{"formula": "MgAg3Ga3", "sg": "R-3m", "xc": "HSEsol", "calculated energy band gap [eV]": 0.00}